Computed values

Compound & Space group & Functional & Result & experimental value \\
\hline
Ca2SnS4 & Pnma & DFT-r2SCAN & volumetric mass density 2.89 g cm⁻³; signed distance to the hull of all other phases (positive above) 1 meV per atom; E$_{coh}$ per atom 4.36 eV atom⁻¹ & density = 2.9256 g/cm³ (orthorhombic, calculated from X-ray cell) \\
OsOBr & #13 & r2SCAN+rVV10 & net magnetization 0.00 μB/atom & - \\